DFT results

crystal, space group, system, theory, remark, surface energy [J/m²]
wurtzite BP, P63mc, "(10-10) surface, 11.0 Å film", WC, doubtful: it includes the strain energy of another functional's geometry, 1.73